PBEsol predicts that CoNi2Pd (P4/mmm) has a magnetic moment of 0.8 μB/atom.